Simulation summary

When Bi2Zr3Sb (space group Cmcm) is calculated with r²SCAN+rVV10, the electrons per atom (filled shells, Zr 4d) is 3.1, the band centre from the Fermi level (filled shells, Zr 4d) is -1.71 eV, the electrons per atom (filled shells, Bi 6s) is 1.7, the band centre from the Fermi level (filled shells, Bi 6s) is -11.07 eV, the electrons per atom (filled shells, Bi 6p) is 3.4 and the band centre from the Fermi level (filled shells, Bi 6p) is -2.83 eV. When Bi3CrSe6 (space group P21/m) is calculated with r²SCAN+rVV10, the electrons per atom (filled shells, Bi 6s) is 1.9, the band centre from the valence band top (filled shells, Bi 6s) is -10.81 eV, the electrons per atom (filled shells, Bi 6p) is 2.3, the electrons per atom (filled shells, Cr 3d) is 4.7, the band centre from the valence band top (filled shells, Cr 3d) is -2.33 eV and the electrons per atom (filled shells, Se 4p) is 4.6. We ran r2SCAN on CuLi2H3 (space group C2/c) and found that its electrons per atom (filled shells, Cu 3d) is 9.8, its band centre from the valence band top (filled shells, Cu 3d) is -2.51 eV, its electrons per atom (filled shells, H 1s) is 1.5 and its band centre from the valence band top (filled shells, H 1s) is -4.16 eV. When Pt2YBa3O9 (space group P-3m1) is calculated with r2SCAN, the electrons per atom (filled shells, O 2p) is 5.1 and the band centre from the Fermi level (filled shells, O 2p) is -2.85 eV. We ran r2SCAN on TiPbAg2F8 (space group P2/m) and found that its electrons per atom (filled shells, Ag 4d) is 9.9, its band centre from the valence band top (filled shells, Ag 4d) is -0.99 eV, its electrons per atom (filled shells, Pb 6s) is 1.9, its band centre from the valence band top (filled shells, Pb 6s) is -5.93 eV, its electrons per atom (filled shells, Pb 6p) is 0.6 and its band centre from the valence band top (filled shells, Pb 6p) is -4.50 eV. We ran r2SCAN on Pb2Ti4O9F2 (space group C2/m) and found that its electrons per atom (filled shells, O 2p) is 4.9, its band centre from the valence band top (filled shells, O 2p) is -2.43 eV, its electrons per atom (filled shells, F 2p) is 5.6 and its band centre from the valence band top (filled shells, F 2p) is -3.63 eV. When LaNiIrAl5 (space group Imm2) is calculated with r2SCAN, the electrons per atom (filled shells, Ir 5d) is 8.2, the band centre from the Fermi level (filled shells, Ir 5d) is -3.34 eV, the electrons per atom (filled shells, Al 3p) is 2.1 and the band centre from the Fermi level (filled shells, Al 3p) is -3.50 eV. When In3RuSc4 (space group P4/mmm) is calculated with r2SCAN, the electrons per atom (filled shells, Sc 3d) is 1.9, the band centre from the Fermi level (filled shells, Sc 3d) is -1.80 eV, the electrons per atom (filled shells, Ru 4d) is 7.4, the band centre from the Fermi level (filled shells, Ru 4d) is -2.33 eV, the electrons per atom (filled shells, In 5s) is 1.2 and the band centre from the Fermi level (filled shells, In 5s) is -6.03 eV. When C18H15Cl3O2 (space group P-1) is calculated with r²SCAN+rVV10, the electrons per atom (filled shells, Cl 3p) is 5.3 and the band centre from the valence band top (filled shells, Cl 3p) is -1.92 eV. When GaIrNiHf (space group F-43m) is calculated with r2SCAN, the electrons per atom (filled shells, Hf 5d) is 3.1, the band centre from the Fermi level (filled shells, Hf 5d) is -3.53 eV, the electrons per atom (filled shells, Ni 3d) is 8.8, the band centre from the Fermi level (filled shells, Ni 3d) is -2.54 eV, the electrons per atom (filled shells, Ir 5d) is 8.0 and the band centre from the Fermi level (filled shells, Ir 5d) is -3.52 eV. We ran r2SCAN on Ti5Ni2Ge (space group I4/mcm) and found that its electrons per atom (filled shells, Ti 3d) is 2.9, its band centre from the Fermi level (filled shells, Ti 3d) is -1.60 eV, its electrons per atom (filled shells, Ni 3d) is 8.8, its band centre from the Fermi level (filled shells, Ni 3d) is -2.61 eV, its electrons per atom (filled shells, Ge 4s) is 1.4 and its band centre from the Fermi level (filled shells, Ge 4s) is -9.20 eV. We ran r2SCAN on In2Ni4YCa (space group Pmm2) and found that its electrons per atom (filled shells, Y 4d) is 2.2, its band centre from the Fermi level (filled shells, Y 4d) is -2.49 eV, its electrons per atom (filled shells, Ni 3d) is 8.9, its band centre from the Fermi level (filled shells, Ni 3d) is -1.73 eV, its electrons per atom (filled shells, In 5s) is 1.3 and its band centre from the Fermi level (filled shells, In 5s) is -5.99 eV.